DFT results

1. Mn₂Fe₃Pd₃Ni₂ (space group P4mm, tetragonal): HSE06 (remark: not the ground state; doubtful: it includes the strain energy of another functional's geometry) E_f -0.30 eV/atom
2. MgLaNO (space group Pca21), neutral Cu interstitial, 32-atom cell: HSE06 theoretical maximum gap around the Fermi energy 1.726 eV, theoretical energy gap between occupied and unoccupied states 0.000 eV
3. thortveitite-type Sc₂Ge₂O₇ (space group C2/m, monoclinic), (110)-oriented surface, 5.1 Å film: r²SCAN ionization potential (IP) 7.49 eV
4. wolframite-type GaNbO₄: HSE06 E_f -2.41 eV/atom